Computed values

Compound & Space group & Case & Method & ρ [g cm⁻³] & Mean distance to the closest neighbouring atom [angstrom] & Shortest Cs–X distance (X in the first shell) [angstrom] & Longest Cs–X distance (X = first-shell neighbor) [angstrom] & avg. transverse strain ε$_T$ [%] \\
\hline
double perovskite Cs2AgAsCl6 & Fm-3m & +1.2% uniaxial strain along [001] & DFT-PBE & 3.713 & 2.791 & 3.722 & 3.751 & -0.405 \\